Simulation summary

Q: What does transition-state theory on optB88-vdW//r²SCAN+rVV10 give for the reaction O-H* + SiCl4 → O-SiCl3* + HCl on a-HfO₂ (6.7 OH/nm²) (1.19 nm² slab cell, gas phase at 10 Pa) (remark: r2SCAN+rVV10 missed its lab check on sticking probabilities; a lower path may exist; an adduct forms first, over the path's highest saddle; one patch of a glass that a learned potential made; the saddle may be that of another motion)?
A: The E_a(from adsorbed state, 250 °C) in the Arrhenius rate law is 0.61 eV, the base-10 logarithm of the unimolecular rate constant from the adsorbed state in s⁻¹ at 250 °C is 8.4, the log10(k_rev/s⁻¹) at 250 °C is 5.7 and the log10 of the reaction probability at 250 °C is -3.0.

Q: What does transition-state theory on optB88-vdW//r²SCAN+rVV10 give for the reaction [C3H2N2]H* + HfCl4 → [C3H2N2]HfCl3* + HCl at a full inhibitor layer of imidazole (bound by imidazole → C3H3N2* + ½ H2; 6.1 per nm²) on bare tungsten(110) (1.48 nm² slab cell, gas phase at 10 Pa) (remark: not checked against measurements; with estimated vibrations)?
A: The E_a(from adsorbed state, 250 °C) in the Arrhenius rate law is 2.29 eV, the base-10 logarithm of the unimolecular rate constant from the adsorbed state in s⁻¹ at 250 °C is -9.0, the log10(k_rev/s⁻¹) at 250 °C is 10.6 and the log10 of the reaction probability at 250 °C is -17.0.

Q: What does transition-state theory on HSE06-D3(BJ)//r²SCAN+rVV10 give for the reaction O-[C3H9Si]* + Hf(NMe2)4 → O-Hf(NMe2)3* + [C3H9Si]NMe2 (Hf(NMe2)4 = tetrakis(dimethylamido)hafnium) at a full inhibitor layer of (dimethylamino)trimethylsilane (bound by SiMe3(NMe2) + H* → SiC3H9* + C2H7N; 3.4 per nm²) on Si(100)(2×1) saturated with one OH/H pair per dimer (all OH on one side of the row) (1.18 nm² slab cell, gas phase at 10 Pa) (remark: not checked against measurements; from a constrained structure, not a true saddle; with estimated vibrations)?
A: The E_a(from adsorbed state, 250 °C) in the Arrhenius rate law is 4.49 eV, the base-10 logarithm of the unimolecular rate constant from the adsorbed state in s⁻¹ at 250 °C is -33.4 and the log10 of the reaction probability at 250 °C is -47.6.

Task: estimate the transition-state theory on r²SCAN+rVV10 result for the reaction [C5H4N]* + Ru(PhEt)(Et-chd) → [C5H4N]Ru(PhEt)* + Et-chd (Ru(PhEt)(Et-chd) = (1-ethyl-1,4-cyclohexadiene)(ethylbenzene)ruthenium) at a full inhibitor layer of pyridine (bound by pyridine → C5H4N* + ½ H2; 4.7 per nm²) on bare copper(111) (1.48 nm² slab cell, gas phase at 10 Pa) (remark: not checked against measurements; a surface atom is drawn up, over an unknown barrier; from a constrained structure, not a true saddle; with estimated vibrations).
Answer: E_a(from adsorbed state, 250 °C) in the Arrhenius rate law 3.77 eV, log10 of the pre-exponential factor for the reaction from the adsorbed state in s⁻¹ at 250 °C 15.9, base-10 logarithm of the unimolecular rate constant from the adsorbed state in s⁻¹ at 250 °C -20.5 and log10 of the reaction probability at 250 °C -33.8

Task: estimate the transition-state theory on rev-vdW-DF2//r²SCAN+rVV10 result for the reaction O-H* + Ru(tmm)(CO)3 → O-Ru(CO)3(tmm·H)* (Ru(tmm)(CO)3 = tricarbonyl(trimethylenemethane)ruthenium) at a full inhibitor layer of (dimethylamino)dimethyl(3,3,3-trifluoropropyl)silane (bound by SiMe2(C2H4CF3)(NMe2) + H* → SiC5H10F3* + C2H7N; 2.1 per nm²) on a-SiO₂ (4.1 OH/nm²) (1.45 nm² slab cell, gas phase at 10 Pa) (remark: not checked against measurements; from a constrained structure, not a true saddle; one patch of a glass that a learned potential made; the slab has a lower form; with estimated vibrations).
Answer: E_a(from adsorbed state, 250 °C) in the Arrhenius rate law 1.52 eV, base-10 logarithm of the unimolecular rate constant from the adsorbed state in s⁻¹ at 250 °C -2.7, log10(k_rev/s⁻¹) at 250 °C 6.1 and log10 of the forward rate per site in s⁻¹ at 250 °C, ignoring the reverse reaction -12.0

Task: estimate the transition-state theory on rev-vdW-DF2//r²SCAN+rVV10 result for the reaction [C6H6N]* + WOCl4 → Cl* + [C6H6N]WOCl3 at a full inhibitor layer of aniline (bound by aniline → C6H6N* + ½ H2; 4.5 per nm²) on clean (100) surface of TiN (1.78 nm² slab cell, gas phase at 10 Pa) (remark: not checked against measurements; from a constrained structure, not a true saddle; the adsorbed precursor is ionized, so this holds only at about one per cell; the top may be a constrained point on the way into the layer; with estimated vibrations).
Answer: E_a(from adsorbed state, 400 °C) in the Arrhenius rate law 1.91 eV and base-10 logarithm of the unimolecular rate constant from the adsorbed state in s⁻¹ at 400 °C -3.1

Q: What does transition-state theory on r²SCAN+rVV10 give for the reaction Ru(tmm)(CO)3 → C7H5O3Ru* + H* (by C-H scission; Ru(tmm)(CO)3 = tricarbonyl(trimethylenemethane)ruthenium) at a full inhibitor layer of octylphosphonic acid (bound by OctPO3H2 → PC8H18O3* + ½ H2; 5.7 per nm²), less one molecule per cell, on bare ruthenium(0001) (1.57 nm² slab cell, gas phase at 10 Pa) (remark: not checked against measurements; from a constrained structure, not a true saddle; the reference layer relaxed to a lower form; with estimated vibrations)?
A: The E_a(from adsorbed state, 250 °C) in the Arrhenius rate law is 3.32 eV, the log10 of the pre-exponential factor for the reaction from the adsorbed state in s⁻¹ at 250 °C is 12.5, the base-10 logarithm of the unimolecular rate constant from the adsorbed state in s⁻¹ at 250 °C is -19.6 and the log10 of the reaction probability at 250 °C is -32.6.

Task: estimate the transition-state theory on optB88-vdW//r²SCAN+rVV10 result for the reaction Ru(C5H5)(C5H4)* + H2 → RuH(C5H4)* + CpH on wurtzite CoO(0001) with 5.7 bridging OH per nm² (a model of cobalt's native oxide), carrying the product of RuCp2 → C10H9Ru* + H* (by C-H scission, and then H2O leaves to the gas, taking the surface's OH with it) (1.40 nm² cell, gas at 10 Pa) (remark: not checked against measurements; the precursor's own reaction is doubtful; this method nearly closes the oxide's gap).
Answer: E_a(from adsorbed state, 250 °C) in the Arrhenius rate law 1.88 eV, base-10 logarithm of the unimolecular rate constant from the adsorbed state in s⁻¹ at 250 °C -6.8, log10(k_rev/s⁻¹) at 250 °C 12.9, E_a,des of the gaseous product at 250 °C (Arrhenius) 0.69 eV, decadic logarithm of the rate constant for release of the gaseous product from the surface in s⁻¹ at 250 °C 11.1 and log10 of the reaction probability at 250 °C -21.6

Task: estimate the transition-state theory on rev-vdW-DF2//r²SCAN+rVV10 result for the reaction O-H* + RuCp2 → O-Ru(C5H5)* + CpH (RuCp2 = bis(cyclopentadienyl)ruthenium) on hydroxylated rutile-type SnO₂(110) with 4.7 μ1-OH and 4.7 μ2-OH per nm² (1.29 nm² slab cell, gas phase at 10 Pa) (remark: this method missed its lab check on sticking probabilities; an electron probably moves on adsorption; other bonds change too; sensitive to the slab's thickness).
Answer: E_a(from adsorbed state, 250 °C) in the Arrhenius rate law 1.67 eV and base-10 logarithm of the unimolecular rate constant from the adsorbed state in s⁻¹ at 250 °C -3.6